Compound & Symmetry & System & Method & Mean lateral strain ε_lat [%] \\
\hline
manganese sulfide & #166 & +1.6% [0001] uniaxial strain & DFT (PBE) & -0.468 \\